Simulation summary

With LDA, we obtain for CsRbCdZrO4 (space group I-4) a formation energy of -2.23 eV/atom.